Q: What does TASK give for interstitial O near the interface of amorphous Al2O3 on amorphous InGa3Zn2O8 (2.9 Å into the amorphous Al2O3 from interface 2, bonded to 2 O at charge +2, bonded to 3 Al at charge -2) (remark: one site in one model; the glass itself may hold the carrier; the same calculation in HSE06 missed its lab check)?
A: The E(+1/0) − E_V, with E_V of amorphous InGa3Zn2O8 is 0.45 eV.

Q: What does DFT (r2SCAN) give for O vacancy in the vicinity of the a-InGa3Zn2O8/a-HfO2 interface (5.5 Å from interface 2 in a-HfO2, coordinated by 4 Hf) (remark: one site in one model; one charge is only metastable; the same calculation in HSE06 missed its lab check)?
A: The E(+1/0) − E_V, with E_V of amorphous InGa3Zn2O8 is 2.81 eV.